Calculated properties

Crystal  Symmetry  Case  Functional  Result
TaNi2Se3  P21/m  (10-1) surface  r²SCAN+rVV10  electron work function 5.08 eV
Al4ScBe4Gd3O16  Pm  -  r2SCAN meta-GGA  mean atomic volume 10.4 Å3/atom
Ti6AuO12Cl(100) surface  C2/c  -  r2SCAN meta-GGA  ionization energy 6.31 eV
HgPd8K3  R-3m  -  r2SCAN meta-GGA  heat of formation -0.07 eV per atom